Simulation summary

At the HSE06+D3(BJ) level, a neutral tellurium vacancy (site 3 of 5) in Zr2Pd3Te10 (P-1) (pure-element reservoirs, 30-atom supercell) (remark: doubtful: it includes the strain energy of another functional's geometry) shows a defect formation energy of 0.47 eV. At the r²SCAN level, PtAgBi6 (R-3) shows a calculated band gap of 0.00 eV. According to r²SCAN, the (110) surface plane of VPtGa (I4mm) (9.8 Å thick layer) has a mean distance to the nearest neighbour of 2.558 Å, a distance between the film's outermost nuclei of 8.445 Å and a shortest distance between two atoms of 2.501 Å. According to PBEsol, Y4HfRh5 (P4/mmm) has a volume of 18.9 Å³ per atom. At the r²SCAN level, Ir7Al (Immm) shows a volume of 14.1 Å³ per atom. At the r²SCAN level, the (110) surface plane of ZrRuNiIn (F-43m) (6.7 Å thick layer) shows a mean distance to the nearest neighbour of 2.649 Å, a distance between the film's outermost nuclei of 4.934 Å and a shortest distance between two atoms of 2.576 Å. At the r2SCAN+rVV10 level, Ga substituting for Al (site 5 of 5) in CoPtNi3Al5 (P4mm) (1 in 20) shows a density of states within about 0.4 eV of the Fermi level of 0.438 states/eV per atom. At the r²SCAN level, TaAlB (C2/c) shows a density of states within about 0.4 eV of the Fermi level of 0.332 states/eV per atom. At the MACE-MPA-0 (machine-learned potential) level, BaSrInGaO5 (Cm) shows a volume of 15.8 Å³ per atom. According to PBEsol, TiMo6Co (C2/m) has a density of states within about 0.4 eV of the Fermi level of 0.918 states/eV per atom, a spin polarisation near the Fermi level of -3.64 % and a largest spin moment on one atom of 1.334 μB. According to BLYP, the (100) surface plane of La4InTe3 (I4/mmm) (12.8 Å thick layer) has a work function of 2.50 eV. According to r²SCAN, HfWO4 (Cmmm) has a volume of 11.9 Å³ per atom. According to MACE-MPA-0 (machine-learned potential), a neutral arsenic-on-gallium antisite (next to 4 As) in InGa5P3As3 (Pmm2) (pure-element reservoirs, 24-atom supercell) has a defect formation energy of 1.59 eV. According to HSE06, Ba4PbAt4 (C2/m) has a calculated smallest direct gap of 0.767 eV. According to PBEsol, a neutral niobium-on-gold antisite in Nb2RhAu2 (Immm) (35-atom simulation cell) has a density of states within about 0.4 eV of the Fermi level of 0.722 states/eV per atom. According to PET-OMat-S (machine-learned potential), a neutral Ta-on-Cu antisite in TaIr2Cu (P4/mmm) (32-atom cell, from the pure elements) has a defect formation energy of -0.39 eV.